Simulation summary

ZrY4N5 [#87] / DFT (r2SCAN) / electron phonon coupling lambda: 0.35 / three lowest branches share of lambda: 17 % / superconducting temperature: 0.20 K / superconducting temperature anisotropic: 0.30 K / superconducting temperature by McMillan's formula: 0.25 K / superconducting temperature by Allen and Dynes formula: 0.25 K
TiInF5 [#71] / r²SCAN+U / largest Pockels coefficient: 0.00 pm/V / largest n3r: 0.00 pm/V / largest n3r over the permittivity along the field: 0.00 pm/V
CaAgSb [P63mc] / r²SCAN and r²SCAN+rVV10 (remark: signs depend on the cell's orientation) / electrons' part of the Pockels coefficient (r13): -1.39 pm/V / electrons' part of the Pockels coefficient (r51): -1.41 pm/V / electrons' part of the Pockels coefficient (r33): 2.53 pm/V
InAgF4 [#14] / r²SCAN + spin-orbit coupling (remark: The undoped crystal's own electrons and holes change the coefficient by 10 μV/K or more up to 10¹⁸ per cm³ at 900 K, and the second set's often at heavier doping and lower temperature too. Those values hang on the gap, and on giving electrons and holes the same relaxation time. r2SCAN usually makes a gap too narrow. HSE06 gives these bands a gap of 2.61 eV; The holes are so heavy that they may hop rather than move in bands, which the calculation assumes) / undoped carriers of each sign (900 K): 1.7e+17 per cm³